First-principles data

compound  symmetry  case  theory  remark  result
gaseous Si(allyl)(OMe)3  -  -  PBE0-D3(BJ)  -  shortest Si-C bond length (center to ligand) 1.864 Å; max. Si-C bond length (central atom to ligand) 3.747 Å; shortest Si-O bond length (center to ligand) 1.626 Å; max. Si-O bond length (central atom to ligand) 1.641 Å; q(Si) of the central atom, IAO 1.70 e; Bader partial charge on the Si centre 3.17 e
SiC  P63mc  polytype 4H, shear plane (11-20), shear direction [0001], other σij = 0  r2SCAN  past the first instability in r2SCAN  minimum Si–C distance at maximum stress among atoms that are neighbors in the unstrained crystal 1.82 Å; maximum Si–C bond length at peak stress (bonds as defined in the unstrained crystal) 2.16 Å
gaseous Si(CF3)3⁺  -  singlet, rearranged, cation of: tris(trifluoromethyl)silicon  ωB97X-D3(BJ)  -  shortest Si–C distance 1.929 Å
gaseous SiCp  -  name: (cyclopentadienyl)silicon  ωB97X-D3(BJ)  -  minimum center–ligand bond length r(Si–C) 2.018 Å; maximum centre-to-ligand Si–C distance 2.731 Å
gaseous SiMe3(iBu)  -  name: isobutyltrimethylsilane  ωB97X-D3(BJ)  -  minimum center–ligand bond length r(Si–C) 1.876 Å; maximum centre-to-ligand Si–C distance 1.885 Å; smallest carbon–silicon–carbon angle 108 deg; maximum C–Si–C valence angle 112 deg
Si  Fd-3m  ordered substitutional alloy with C occupying 1/16 of the Si sites, electrically neutral F-43m cell of Si15C, tensile test along [111], fully relaxed apart from the imposed strain  r2SCAN  the structure may change to another form before the highest stress  minimum Si–C distance at maximum stress among atoms that are neighbors in the unstrained crystal 1.9 Å; maximum Si–C bond length at peak stress (bonds as defined in the unstrained crystal) 3.93 Å; min. Si-Si distance at max. stress (neighbors defined at zero strain) 2.27 Å; length of the longest original Si–Si bond at the stress maximum 2.70 Å
gaseous Si(allyl)Cl3⁻  -  doublet, anion of: (allyl)trichlorosilane  ωB97X-D3(BJ)  -  minimum center–ligand bond length r(Si–C) 1.905 Å; maximum centre-to-ligand Si–C distance 3.777 Å; minimum center–ligand bond length r(Si–Cl) 2.122 Å; maximum centre-to-ligand Si–Cl distance 2.289 Å; smallest chlorine–silicon–chlorine angle 98 deg; maximum Cl–Si–Cl valence angle 158 deg
gaseous SiMe3(vinyl)  -  -  PBE0-D3(BJ)  -  shortest Si-C bond length (center to ligand) 1.869 Å; max. Si-C bond length (central atom to ligand) 1.875 Å; q(Si) of the central atom, IAO 1.18 e; Bader partial charge on the Si centre 2.85 e